HSE06 hybrid DFT run on ScZnSn (space group Cmcm) finished: volume = 20.0 Å³ per atom
BEEF-vdW run on LaPbO (space group P4/nmm) (remark: doubtful) finished: density of states within about 0.4 eV of the Fermi level = 0.316 states/eV per atom
r2SCAN+rVV10+SOC run on Na2PbSnCl6 (space group R3) finished: theoretical smallest direct gap = 3.097 eV
AK13 run on TaIrSi (space group F-43m), -1.5% biaxial strain in the (001) plane finished: theoretical band gap = 0.83 eV